Calculated properties

a mean-field microkinetic model on r2SCAN+rVV10//rev-vdW-DF2 (worse than guessing on published processes) run on thermal ALD of Ni2Si on Ni-terminated δ-Ni2Si(100) (axes b < a < c) from NiCp2, then SiH2I2, doses: 10 Pa for 2 s then 100 Pa for 10 s, with 5 s purges (remark: this model missed its lab check; the model has no sink for the precursor's carbon, so any that stays limits growth; some by-products' volatility is assumed; saturation is unsure, as dense layers rebuild the surface; no growth of Ni2Si; that may be false, as this functional puts deposition too far uphill) finished: net growth per cycle of nickel at a deposition temperature of 100 °C = 0.00 atoms/nm², net growth per cycle of silicon at a deposition temperature of 100 °C = 0.00 atoms/nm²